Formula	Symmetry	Functional	Remark	Result
Rb2NaCoH6	Fm-3m	DFT-r2SCAN	-	average electron effective mass 0.82 m_0
Pt2AgAu	R-3m	DFT-r2SCAN	-	formation energy from the elements -0.03 eV per atom
HfSnBr6	P-31c	DFT-HSE06	-	calculated band-gap energy 3.44 eV
Na2PbPuF8	Pmmm	DFT-r2SCAN	-	E_hull 30 meV per atom; E_coh per atom 4.55 eV per atom; theoretical density 6.10 g/cm^3; formation energy per atom including spin-orbit coupling -3.247 eV per atom
BaAuSb	P6_3/mmc	r2SCAN+rVV10	-	electronic density of states at the Fermi level N(EF) 0.030 per eV per atom
VRh4Zn3	R-3m	DFT-r2SCAN	-	formation energy from the elements -0.52 eV per atom
Co2P2O7	P2_1/c	r2SCAN+U	-	band-gap shift per unit pressure -7.9 meV/GPa; calculated volume deformation potential of the band gap aV 0.91 eV; calculated V(∂Eg^dir/∂V) 1.38 eV; d ln μ/d ln V of the magnetic moment μ 0.03; bulk modulus of elasticity 116 GPa
Ce5AmN6	C2/m	DFT-r2SCAN	-	Ce spin moment magnitude (with SOC) 0.48 Bohr magnetons; Am spin moment magnitude (with SOC) 5.55 Bohr magnetons
Y2MgGeO6	R-3	DFT-r2SCAN	-	E_hull 52 meV per atom; E_coh per atom 6.18 eV per atom; theoretical density 5.63 g/cm^3
Ag4MnSe4	I-42m	DFT-r2SCAN	-	formation energy from the elements -0.23 eV per atom
FeAlTiO5	Cmc2_1	r2SCAN+U	-	elastic modulus c11 347 GPa; elastic modulus c12 166 GPa; elastic modulus c13 138 GPa; elastic modulus c22 337 GPa; elastic modulus c23 100 GPa; elastic modulus c33 324 GPa
EuVO4	I41/a	r2SCAN shifted to the HSE06 gap	-	n⊥c (λ = 589 nm) 2.31; n (E ∥ c, λ = 589 nm) 2.19
Pb2PaBr8	C2/m	r2SCAN+rVV10 shifted to the HSE06 gap	-	n(0) 1.97; ε∞ 3.87; 589 nm refractive index 2.02; double refraction at long wavelengths 0.114; optical anisotropy Δn (589 nm) 0.124; Abbe no. 26
K2Mo2O3(O2)4·4H2O	P-1	DFT-r2SCAN	-	H 1s PDOS per atom integrated over occupied states 0.4; H 1s-band center vs. VBM (occupied states) -7.46 eV
Fe4Rh2Pd5	C2/m	DFT-r2SCAN	-	formation energy from the elements -0.11 eV per atom
Sr2Pd6Sb3	P-62m	DFT-r2SCAN	-	intensity reflection coefficient at 450 nm 56 %; intensity reflection coefficient at 550 nm 55 %; intensity reflection coefficient at 633 nm 53 %; intensity reflection coefficient at 650 nm 52 %
Sr2Au4InSn3	P-4m2	DFT-r2SCAN	-	avg. Bader charge (Sr) 1.45 e; avg. Bader charge (Au) -1.04 e; avg. Bader charge (In) 0.40 e; avg. Bader charge (Sn) 0.29 e
KV(HPO3)2	Cmc2_1	r2SCAN+U	-	electron DOS effective mass 7.1 m_0; 300 K effective density of conduction-band states NC 4.7e+20 cm^-3; CB1–CB2 separation within the CBM spin channel 0.00 eV; energy of the opposite-spin conduction band minimum above the CBM 1.27 eV; hole mass 3.4 m_0; mdh* 3.3 m_0
RuRh6Pt	P4/mmm	DFT-r2SCAN	-	L* value 92; CIELAB a* (+ red, − green) 0.00; b* coordinate in CIELAB colour space 3; CIELAB chroma C* 3
Ni7Pt3	C2/m	DFT-r2SCAN	-	(ρλ)_max (worst transport axis) 8.63 ×10⁻¹⁶ Ω m²; transport spin polarisation 35 %
Ca2NiO4	I4/mmm	r2SCAN+U	-	absolute value of the nuclear quadrupole coupling constant of nickel 5.83 MHz; highest-frequency Ni NQR line 2.91 MHz
CeGdS3	Pnma	DFT-r2SCAN	-	effective density of states for holes at room temperature 6.8e+20 cm^-3; separation of the two highest valence bands in the VBM spin channel 0.00 eV; separation of the valence-band edges of the two spin channels 1.07 eV
Ba3ScSb3	P2_1/c	r2SCAN+rVV10	-	shortest Sc–Sb bond length 2.81 Å; shortest Ba–Sb bond length 3.42 Å
TiRh3	P6_3/mmc	DFT-r2SCAN	-	free-carrier plasma energy without interband screening 5.16 eV; smallest eigenvalue of the unscreened plasma frequency tensor 4.85 eV; energy of the lowest-lying plasmon 10.23 eV; solar absorptivity of the opaque material 35 %; T_lum (film thickness 10 nm) 7 %; hyperbolic bandwidth 0.00 eV
PdRhTiSe4	Cm	DFT-r2SCAN	-	intensity reflection coefficient at 450 nm 41 %; intensity reflection coefficient at 550 nm 48 %; intensity reflection coefficient at 633 nm 47 %; intensity reflection coefficient at 650 nm 49 %
SrPd4Si4	I4/m	DFT-r2SCAN	metallic, and in good metals electrons carry most of the heat	Pugh's ductility index (B/G) 2.88; longitudinal wave velocity 5.16 km/s; vt 2.52 km/s; average elastic wave velocity vm 2.83 km/s; TD 322 K; κ_min 0.83 W/(m·K)
Ba2TiAs2	Ibam	r2SCAN+rVV10	-	calculated band-gap energy 0.00 eV
K4B10O15(OH)4	C2/c	DFT-r2SCAN	-	elastic modulus c11 74.1 GPa; elastic modulus c12 25.7 GPa; elastic modulus c13 31.8 GPa; elastic modulus c22 64.3 GPa; elastic modulus c23 13.9 GPa; elastic modulus c33 62.6 GPa
MgCo5Al4	P4/mmm	DFT-r2SCAN	-	avg. Bader charge (Mg) 1.56 e; avg. Bader charge (Co) -1.91 e; avg. Bader charge (Al) 2.00 e
SbP4O12	C2/c	DFT-HSE06	-	calculated band-gap energy 1.23 eV
Sr2In5Sn	I4mm	DFT-r2SCAN	-	avg. Bader vol. (Sr) 21.1 Å³; avg. Bader vol. (In) 31.9 Å³; avg. Bader vol. (Sn) 37.6 Å³
C14H12CdN6O2S2	P21/c	r2SCAN+SOC	-	electronic band gap at the r2SCAN+SOC level 2.58 eV